Calculated properties

Ba4Al5 (P-3m1, No. 164), H interstitial (H_i) by r²SCAN -> H binding energy (one added atom) 0.59 eV, change in cell volume induced by one extra hydrogen atom -4.4 Å^3, change in total magnetization of the cell upon insertion of one H atom 0.00 μ_B
CsLaSeS (P3m1) by r²SCAN+rVV10 -> ρ 4.65 g/cc, energy relative to competing phases 48 meV/atom, atomization energy per atom 4.79 eV atom⁻¹
LiPaO3 (Pm-3m) by r²SCAN -> average volume per atom 16.1 Å³/atom
HgSeSO7 (P21, No. 4) by HSE06+D3 -> calculated E_gap 3.90 eV